Calculated properties

crystal, symmetry, system, measured, functional, remark, result
Y3BiO7, No. 63, -, -, DFT-PBEsol, -, ΔEf -2.86 eV per atom
IrBiTe, No. 31, -, -, DFT (r2SCAN), -, cell volume per atom 24.6 Å³ per atom
ordered Mg0.5Hg0.25Zn0.25Se0.25Te0.75, No. 38, -, -, DFT-PBEsol, -, ΔEf -0.61 eV per atom
Ba3HfZr2As6, No. 12, -, -, DFT (r2SCAN), -, Debye temperature from elastic constants 285.9 K
FePd6Ni2, No. 69, "+2.4% biaxial strain in (001), no Poisson relaxation", -, DFT-PBEsol, -, N(E) within ~0.2 eV of EF 0.952 states/eV per atom; spin polarization P close to the Fermi level -57.23 %; largest on-site spin moment 3.199 μ_B; average in-plane stress (σxx + σyy)/2 (tensile > 0) 9.208 GPa
body-centered cubic Ag3PO4, -, -1.6% uniaxial strain parallel to [001], -, DFT (r2SCAN), -, median optical transition energy 8.305 eV; E_strain 0.762 meV per atom; axial stress under uniaxial loading (tensile positive) -1.018 GPa
HgI, No. 139, at 1 gigapascals, -, HSE06+D3, -, CBM effective mass 0.19 m_e
ScPbIO6, No. 149, -, -, DFT-PBEsol, -, Debye temperature from elastic constants 339.9 K
Mg3V2O8, No. 64, -, "optical gap = 3.85 eV (fundamental absorption boundary, optical absorption)", DD-PBE0, -, theoretical lowest direct band-gap energy E_dir 5.814 eV
Cs2SnBr4I2, No. 139, -, -, BLYP, -, cell volume per atom 47.3 Å³ per atom
Sc2BiSe, Pmmn, -, -, hybrid DFT (HSE06), -, compression modulus 75 GPa
LuTi2Ir2, I4/mmm, -, -, DFT-PBEsol, -, cell volume per atom 18.5 Å³ per atom
AcCd2BiO6, No. 146, ordered R3 structure with 40% unlike-atom pairs, -, B1WC, -, theoretical bandgap energy 2.02 eV
Mn7Fe, No. 225, -, -, MS-PBEl, -, N(E) within ~0.2 eV of EF 1.292 states/eV per atom
GeSi3O8, P2/m, -, -, rigid-ion Morse (force field), -, cell volume per atom 8.6 Å³ per atom
V4GaPb, P4/mmm, -, -, MS0, -, N(E) within ~0.2 eV of EF 0.579 states/eV per atom
Pd8Ni3Pt, No. 1, +0.8% uniaxial strain parallel to [100], -, DFT-PBEsol, -, unit-cell edge length a 5.259 Å; b 5.389 Å; unit-cell parameter c 6.853 Å; calculated density 12.28 g/cc; mean nearest-neighbour distance 2.597 Å; shortest Pt–neighbor distance in the first coordination shell 2.575 Å
V2AlC MAX phase, No. 194, (10-10) plane strained biaxially by +0.75%, -, DFT-PBEsol, -, N(E) within ~0.2 eV of EF 0.563 states/eV per atom; E_strain 1.540 meV per atom; average in-plane stress (σxx + σyy)/2 (tensile > 0) 2.946 GPa
AgIrCu2Al2, Fmm2, -, -, DFT (r2SCAN), -, N(E) within ~0.2 eV of EF 0.283 states/eV per atom
K2Cu, No. 191, -, -, MACE-MPA-0 (machine-learned potential), -, ΔEf 0.47 eV per atom
VHfS4, I-4, spins alternating (110) planes, -, PBEsol+SOC, -, largest on-site spin moment 0.750 μ_B; largest absolute orbital contribution to an atom's magnetic moment 0.017 μ_B; energy relative to the ferromagnetically initialized configuration 17.20 meV per V atom
HfV2SnS8, No. 10, -, -, HSE06+D3(BJ), doubtful: the cell isn't fully relaxed, theoretical bandgap energy 0.00 eV
ScF3, P63/mmc, on the lattice of YF3, -, hybrid DFT (HSE06), doubtful, CBM effective mass 4.51 m_e
TiTaCo4Ag2, No. 115, -, -, TM, -, N(E) within ~0.2 eV of EF 0.466 states/eV per atom; spin polarization P close to the Fermi level -80.29 %; largest on-site spin moment 0.456 μ_B